First-principles data

double perovskite Ba2NiMoO6 (Fm-3m) by HSE06 hybrid DFT → theoretical band gap 3.65 eV
Mn3TlK4Br12 (Im-3m, #229) by r²SCAN+U+rVV10 → theoretical band gap 0.20 eV
Na2KRbO2 (P-3m1, #164) by HSE06 hybrid DFT → theoretical band gap 3.25 eV
TaNbCS2 (P3m1) by HSE06 hybrid DFT → theoretical band gap 0.00 eV
Zn2SrAsN (Cmcm, #63) by HSE06 hybrid DFT → theoretical band gap 0.68 eV
Li4CaB2O6 (Pnnm, #58) by HSE06 hybrid DFT → theoretical band gap 6.68 eV
PaCaRa2O6 (C2/m, #12) by r2SCAN meta-GGA → theoretical band gap 0.00 eV
CaFe2O4-type La2BaO4 by GW (G0W0 from r²SCAN) → theoretical band gap 5.02 eV
AcCN2Cl (P2_1/m, #11) by HSE06 hybrid DFT → theoretical band gap 5.05 eV
Pd3CeRb2S6 (Fmmm, #69) by HSE06 hybrid DFT → theoretical band gap 1.76 eV
Bi2Sr2O5 (Ima2, #46) by HSE06 hybrid DFT → theoretical band gap 2.68 eV
Tl3InAt4 (I4/mmm) by HSE06 hybrid DFT → theoretical band gap 1.38 eV